{"compound": "B5PAs2Sb2", "space_group": "Imm2", "method": "DFT (PBEsol)", "volume per atom [A^3/atom]": 14.7}
{"compound": "La2Rh4AgAs3", "space_group": "P-4m2", "system": "V_Rh^{×} (site 2 of 3), 30-atom supercell, referenced to the pure elements", "method": "DFT (PBEsol)", "remark": "doubtful: it relaxed to a cell whose proportions differ from the given one's by over 8%", "defect formation enthalpy ΔHf [eV]": 1.57}
{"compound": "CsRbLiSb", "space_group": "P2_1/m", "method": "DFT (PBEsol)", "remark": "doubtful: two programs disagree under PBEsol", "hole effective mass (harmonic mean over directions) [m0]": 1.623}
{"compound": "Zn2WO4", "space_group": "C2/c", "system": "Ag_Zn, 1-in-8 replacement", "method": "optB86b-vdW", "remark": "doubtful: it includes the strain energy of another functional's geometry", "ΔE_sub [eV]": 1.16}
{"compound": "AgCuIn4", "space_group": "Cccm", "system": "Pd substituting for Cu, 1 in 6", "method": "HSE06 hybrid DFT", "remark": "doubtful", "ΔE_sub [eV]": -1.52}
{"compound": "ScRhZn4", "space_group": "F-43m", "system": "Zn_Rh^{×}, supercell of 24 atoms", "method": "r2SCAN meta-GGA", "average outward displacement of the defect's nearest neighbors [Å]": 0.016, "largest displacement magnitude among host-lattice atoms [Å]": 0.019}
{"compound": "In2Si2O7", "space_group": "C2/m", "system": "Mo_In, 1-in-6 replacement", "method": "RS-DDH", "calculated electronic gap between occupied and empty levels [eV]": 3.591, "total magnetic moment per cell [Bohr magnetons]": 3, "highest spin magnetic moment among all atomic sites [Bohr magnetons]": 1.996}
{"compound": "KAuCl2(010)", "space_group": "C2/m", "system": "slab thickness = 14.8 Å", "method": "r2SCAN+SOC", "ionization potential [eV]": 5.87}
{"compound": "Tl3TaS3Se", "space_group": "R3m", "system": "V_S^{×}, 32-atom supercell, referenced to the pure elements", "method": "BEEF-vdW", "remark": "doubtful: it includes the strain energy of another functional's geometry", "defect formation enthalpy ΔHf [eV]": 3.93}
{"compound": "RuPt4Pd", "space_group": "P4/mmm", "system": "neutral Pt-on-Ru antisite, 54-atom cell", "method": "r2SCAN meta-GGA", "average outward displacement of the defect's nearest neighbors [Å]": 0.036, "largest displacement magnitude among host-lattice atoms [Å]": 0.083}
{"compound": "Ni2SnSb(100)", "space_group": "Pbcm", "system": "slab thickness = 7.9 Å", "method": "mBEEF", "DOS near EF (about ±0.2 eV) [states/eV per atom]": 0.678}
{"compound": "CuIn2S2Se2", "space_group": "C2", "system": "V_Se^{×}, 35-atom supercell, referenced to the pure elements", "method": "DFT-LDA", "remark": "doubtful: it includes the strain energy of another functional's geometry", "defect formation enthalpy ΔHf [eV]": 0.98}
{"compound": "SrRu2O6(11-20)", "space_group": "P-31m", "system": "slab thickness = 7.9 Å", "method": "DFT (PBEsol)", "workfunction [eV]": 5.21}
{"compound": "RbAuZnS2", "space_group": "C2/m", "system": "Br_S, 1-in-12 replacement", "method": "GW (G0W0 from r2SCAN)", "calculated electronic gap between occupied and empty levels [eV]": 1.199}
{"compound": "RhPdGa(110)", "space_group": "I4mm", "system": "slab thickness = 12.3 Å", "method": "DFT (PBEsol)", "DOS near EF (about ±0.2 eV) [states/eV per atom]": 0.746}
{"compound": "ZrI2", "system": "sheet", "method": "DFT (PBEsol)", "electron affinity (EA) [eV]": 3.68}
{"compound": "ScGeSbTe4", "space_group": "Cm", "system": "Cu_i^{×}, 42-atom supercell, referenced to the pure elements", "method": "r2SCAN meta-GGA", "defect formation enthalpy ΔHf [eV]": 0.16}
{"compound": "ZrCu6Ga6", "space_group": "C2/m", "system": "neutral Ga-on-Cu antisite (site 1 of 2), 26-atom cell, from the pure elements", "method": "PET-OMat-S (machine-learned potential)", "defect formation enthalpy ΔHf [eV]": 0.53}
{"compound": "Mg2HgZn3Te6", "space_group": "P3m1", "system": "As_Te (site 1 of 6), 1-in-18 replacement", "method": "DFT (PBEsol)", "lattice parameter along the a axis [Å]": 4.381, "cell length c [Å]": 21.85, "average distance from the dopant site to its 4 nearest neighbors [Å]": 2.470, "per-atom volume change ΔV/V0 [%]": -1.581}
{"compound": "Ti3Zn2Ga(100)", "space_group": "Cmmm", "system": "slab thickness = 5.9 Å", "method": "r2SCAN+SOC", "workfunction [eV]": 3.98}
{"compound": "tellurantimony (Sb2Te3)", "system": "Co_Sb, 1-in-14 replacement", "method": "HSE06 hybrid DFT", "remark": "doubtful: it includes the strain energy of another functional's geometry", "ΔE_sub [eV]": 0.42}
{"compound": "Pt8PdAl2", "space_group": "C2/m", "system": "(100) surface, 13.3 Å film", "method": "HSE06 hybrid DFT", "remark": "doubtful: it includes the strain energy of another functional's geometry", "E_surf [J m-2]": 2.04}
{"compound": "ScGaAlN3", "space_group": "P6_3mc", "system": "C_N (next to 3 Al and 1 Sc), 1-in-18 replacement", "method": "SevenNet-0 (machine-learned potential)", "ΔE_sub [eV]": 3.56}
{"compound": "Ti5Ge2Sb", "space_group": "I4/mcm", "system": "Sb_Ge^{×}, 32-atom supercell, referenced to the pure elements", "method": "DFT (PBEsol)", "defect formation enthalpy ΔHf [eV]": 0.74}